First-principles data

Calculations on the reaction N2O* → N2* + O* on Ir(111) precovered with 1.9 hfac per nm² (1.61 nm² cell, hfac: hexafluoroacetylacetonate) with optB88-vdW//rev-vdW-DF2 (remark: the same calculation in rev-vdW-DF2 missed its lab check on clean surfaces' barriers; the top lies below the separated reactants or products) yield an intrinsic activation energy of the surface step, from the adsorbed reactant of -0.01 eV, an ETS − E(separately adsorbed products) of 2.21 eV and an ETS − E(gas-phase reactant) of -0.49 eV.
With LDA, we obtain for AlN, layered hexagonal, buckling suppressed by constraint, cation-site dopants Be (16.7%) and Zr (16.7%) (fully relaxed, single Al32Be8Zr8N48 SQS) (remark: not checked against measurements) a total energy difference with respect to the wurtzite phase of 135.8 meV per formula unit.
Calculations on interstitial La in borosilicate glass at 4 B : 15 Si (q = +1, cell-to-cell mean) with HSE06 on r2SCAN geometries (remark: not checked against measurements; the glass is a bond-switching model; a lower path may be missing; an electronic state is unsure) yield an Em (10 Å, from lowest-energy site) of 2.52 eV.
With PBE0-D3(BJ)//ωB97X-D3(BJ), we obtain for the reactant complex (RC) of the protolysis W(CH3O)2Cl3(g) + CH3OH(g) → W(CH3O)3Cl2(g) + HCl(g) (calculated as a doublet) (remark: not checked against measurements; strong spin-orbit coupling is left out) a relative enthalpy at 298 K (vs. separated reactants) of -88.1 kJ mol⁻¹.
Calculations on Ga on In's site next to a vacancy of In in bixbyite In2O3 (space group Ia-3) (on the In site with 6 O neighbours at a mean 2.19 Å and the In site with 6 O neighbours at a mean 2.19 Å, net spin 0 μB at charge -1 and 1 μB at charge -2, in a metastable form at charge -1) with HSE06 (remark: a lower electronic state was found; one charge is never the lowest (negative U); one vibration describes it poorly; such values missed their lab check) yield a Huang-Rhys parameter for charge state -1, from the relaxed geometry of charge state -2 of 47, an effective vibrational energy ħΩ of the charge -1 state along the -1/-2 configuration coordinate of 55 meV and an effective vibrational energy ħΩ of the charge -2 state along the -1/-2 configuration coordinate of 28 meV.
Calculations on the gas-phase dissociative ionization e⁻ + Ni(CO)2(NCMe) → Ni(CO)(NCMe) + CO⁺ + 2 e⁻ (NCMe: acetonitrile) with B2GP-PLYP-D3(BJ)//ωB97X-D3(BJ) (remark: not checked against measurements) yield a 0 K thermochemical limit for the reaction of 15.30 eV.
Calculations on the band of the C-C stretch of CH3 bonded to C (mixed with the C-C stretch of C bonded to three C and Ru; the lower in wavenumber of 2 such; one mode per cell) at the reacting site after the step Ru(dmbd)(CO)3 → Ru(dmbd)(CO)2* + CO (dmbd = 2,3-dimethylbutadiene) on NH2/NH-terminated β-Si3N4(0001) (6.0 NH2 nm⁻², 6.0 NH nm⁻²) (cell covering 1.5 square nanometres) with r2SCAN+rVV10 (remark: the product may have lower forms) yield an average bond length for the stretching mode of 1.499 angstrom, a longitudinal interatomic force constant (Cartesian IFC) of the bond of 20.5 eV/Å² and a band composition (share of the assigned motion) of 44 %.
Calculations on a W atom (bonded to 5 Se at 2.49 to 2.53 Å and 2 W at 3.09 to 3.11 Å; 2.5 Å from the defect's centre; 3.1 Å into the monolayer WSe2 from the other interface) at a Se vacancy (charge 0; 1.6 Å into the monolayer WSe2 from the interface) in a stack of amorphous HfO2 film on a monolayer of WSe2 with HSE06 on HSE06+D3(BJ) geometries (remark: one small model of the interface) yield a net charge on W from ground-state IAO population analysis of 0.28 e.
Calculations on NF3 on unpassivated Cu2O(111) (molecular adsorption, coverage 0.81 nm⁻²) with r2SCAN+rVV10 (remark: at best metastable, as a reacted form is lower in r2SCAN+rVV10) yield an E_def,surf of 0.26 eV, an adsorbate strain energy (distortion/interaction analysis) of 0.00 eV, an interaction energy between the deformed adsorbate and the deformed surface of -0.89 eV, an Ec^nl contribution to E_ads of -0.22 eV, a ΔZPE_ads of 0.02 eV and a highest-frequency harmonic mode of the adsorbate of 922 cm⁻¹.
With PBE0-D3(BJ)//ωB97X-D3(BJ), we obtain for the gas-phase dissociative ionization e⁻ + W(CO)4(NMe3) → W(CO)3(NMe3) + CO⁺ + 2 e⁻ (remark: not checked against measurements) a 0 K thermochemical limit for the reaction of 15.90 eV.
Calculations on polar orthorhombic (Pca21) HfO2 with Y on 3.12% of the cation sites and V on 3.12% of the cation sites (stress-free, one quasi-random Hf30YVO64 cell, uniform polarization reversal through the tetragonal structure) with PBEsol (remark: not checked against measurements; the tetragonal structure is distorted) yield a polarization reversal barrier of 53.0 meV per formula unit, an end-point energy difference of the switching path (final minus initial) at fixed dopant arrangement of -4.1 meV per formula unit and a spontaneous polarization Ps (half the switched charge along c) of 50.2 μC cm⁻².
Calculations on an O atom (bonded to 1 In and 2 Ga at 1.84 to 2.14 Å) in amorphous In-Ga oxide (In:Ga = 1:5) (defect-free, quenched sample 8) with r2SCAN with semicore states (remark: such values missed their lab check; a learned potential made the glass) yield a ¹⁷O quadrupolar coupling constant C_Q of 5.35 MHz.
Calculations on a short-circuited RuO2(100)/Hf0.5Zr0.5O2(001)/RuO2(100) capacitor with a polar Pca2_1 film and O-terminated electrodes (8 cation planes thick, ordered alloy, rutile RuO2 strained to fit the film, abrupt single-domain model, polarization counted from cubic fluorite, with 1/2 O added and 1/2 H added for each outermost cation at its top interface, polarized toward the top interface) with RPBE on r2SCAN+rVV10 geometries (remark: the same calculation in HSE06 missed its lab check; sensitive to spin) yield an electron Schottky barrier height with polarization pointing away from the interface of 3.34 eV, an electron Schottky barrier height with polarization pointing toward the interface of 3.49 eV, a hole barrier height for polarization directed away from the interface of 0.87 eV and a Φp (P pointing toward the interface) of 0.72 eV.
Calculations on CH3CH2OH* → CH3CH2O* + H* on Rh(111) precovered with 3.0 CH2CHCH2/nm² (1.01 nm² of surface per periodic cell) with r2SCAN+rVV10//rev-vdW-DF2 (remark: the same calculation in rev-vdW-DF2 missed its lab check on clean surfaces' barriers; any barrier to entering the layer is left out; the slab's lower magnetic state isn't used) yield an ETS − E(gas-phase reactant) of -0.09 eV.
With HSE06 on r2SCAN+rVV10 geometries, we obtain for Cd-doped layered hexagonal ZnS (4.17% of cation sites, layers held flat) (fully relaxed, single Zn46Cd2S48 SQS) (remark: not checked against measurements) a VBM position with the wurtzite VBM as zero, anion-aligned of 0.07 eV and a CBM relative to wurtzite CBM (aligned at the anions) of -0.78 eV.
Calculations on RuCl4 on Si-precovered Ru(0001) (11.8 Si/nm²) (1.02 nm² of surface per periodic cell) with r2SCAN+rVV10//rev-vdW-DF2 (remark: the same calculation in rev-vdW-DF2 missed its lab check on clean surfaces; it may split as it lands; the layer has a lower arrangement that the search missed; may be bound too weakly, as this method favours another spin) yield an adsorption energy ΔE_ads (exothermic negative) of -6.16 eV and a weakening of adsorption relative to the clean surface (positive if weaker) of 0.58 eV.
Calculations on gaseous BCl2(dmae) (name: dichloro(2-dimethylaminoethoxy)borane) with G0W0@ωB97X-D3(BJ)//ωB97X-D3(BJ) yield a binding energy of occupied level 7 counted down from the HOMO, degenerate levels counted once of 13.0 eV, a binding energy of occupied level 8 counted down from the HOMO, degenerate levels counted once of 14.0 eV, a binding energy of occupied level 9 counted down from the HOMO, degenerate levels counted once of 14.1 eV, a binding energy of occupied level 10 counted down from the HOMO, degenerate levels counted once of 14.4 eV, a binding energy of occupied level 11 counted down from the HOMO, degenerate levels counted once of 14.5 eV and a binding energy of occupied level 12 counted down from the HOMO, degenerate levels counted once of 15.2 eV.
With r2SCAN molecular dynamics, we obtain for a recoiling O atom in Si2N2O (sinoite structure, axes c < b < a, bonded to 2 Si, 200-atom cell at 0 K, kicked about 3° off [010], 74° from pointing at a bonded neighbour, on a line that passes 1.6 Å from the Si atom 0.4 Å ahead, one trajectory after a recoil of 18.8 eV) a minimum O–Si distance reached in the cell of 1.51 angstrom and a minimum Si–Si distance reached in the cell of 2.27 angstrom.
Calculations on the rupture of the Si–N linkage upon H2F3⁻ attack on Si(OH)F2–NHSiH3 (a molecular model of silicon nitride) in aqueous media (plus 3 explicit H2O, etchant conc. 1 M, proceeding associatively) with ωB97M-V/C-PCM//B3LYP-D4 (remark: this method missed its lab check; ωB97M-V's Si-N barriers are far below those from measured etch rates) yield a largest free energy barrier at 25 °C measured from the reactants or any preceding minimum of 30.2 kJ mol⁻¹ and a log10 of the per-bond transition state theory rate in s⁻¹ at 25 °C in 1 M etchant of 7.5.
Calculations on a free-standing 0.65 nm thick (0001) film of Os (space group P63/mmc) (3 atomic layers, with 7.7 O atoms/nm² adsorbed in an ordered layer on the top face, 300 K, current along [1-100]) with PBEsol on rescaled r2SCAN geometries (remark: not checked against measurements) yield a width-normalized ballistic conductance of 9.26 G₀/nm, a G_ballistic/A of 1.11 ×10¹⁵ S/m², a (G_bal/A)/(G_bal/A)_bulk of 0.978, an electrical conductivity normalized to the bulk value for the same constant relaxation time of 0.667 and a ballistic conductance relative to the clean film along the same crystal direction of 0.753.
Calculations on a substitutional Ir impurity at the Cd site in wurtzite CdS with r2SCAN+rVV10 with HSE06 band edges yield a lower end of the stable charge-state range of 0.00 e.
Calculations on the reaction 5 MoF5(g) + 34/3 SiH3CH3(g) → Mo5Si3(s) + 25/3 SiF3CH3(g) + 31/2 H2(g) + 3 CH4(g) with CCSD(T) with measured sublimation enthalpies and rev-vdW-DF2's formation energy of the solid yield a reaction enthalpy at 298 K of -46.08 eV.
With HSE06-D3(BJ)//r2SCAN+rVV10, we obtain for the etch step (*O)SiF3 + HCl(g) → *OH + SiClF3(g) (HCl breaking the last Si-O back bond; once the site has reacted with 2 HF) on α-cristobalite SiO2(101) at 4.9 NH2/nm² (computational cell spanning 1.63 nm² in the surface plane) (remark: not checked against measurements; the surface is metastable, as it has a lower form) an energy of reaction for infinitely separated reactants and products of 0.73 eV, a reaction energy ΔE at the most favourable site found (isolated reactants to isolated products) of 0.49 eV and a ΔE (separated reactants → adsorbed products) of 0.27 eV.
With LAK on r2SCAN geometries, we obtain for P-4m2 GaAlAs2 with 3.4×10²⁰ S atoms/cm³ occupying 1.56% of the As positions (non-SOC calculation, ordered alloy host at its undoped r2SCAN lattice constants, periodic neutral impurity array) (remark: not checked against measurements) a v_doped/v_undoped (band velocity at the Fermi surface, supercell folding corrected) of 0.99, an unfolded-band spectral weight at kF of 80 %, a S character of the band at the Fermi surface of 4.1 % and a host band weight on the substitution site before doping (at the Fermi surface) of 0.6 %.